Q: What does MACE-MPA-0 (machine-learned potential) give for Rb2AuSbI6 (P4/mmm)?
A: The elastic constant C44 is 3.32 GPa, the Poisson's ratio (Hill average) is 0.333, the longitudinal speed of sound in a polycrystal is 2.261 km/s, the transverse speed of sound in a polycrystal is 1.132 km/s and the elastic Debye temperature is 106.6 K.

Task: estimate the PBE result for cubic Ag6Mo (No. 225) (-1% uniaxial strain along [111]).
Answer: calculated band gap 0.0 eV

Task: estimate the rVV10 result for FePS3 (C2/m) (+2.25% biaxial strain in the (001) plane, other dimensions held).
Answer: magnetic moment 0.8 μB per atom

Task: estimate the PET-OMat-S (machine-learned potential) result for In2PSb (P-4m2) (remark: without LO-TO splitting).
Answer: highest zone-center phonon 263 cm⁻¹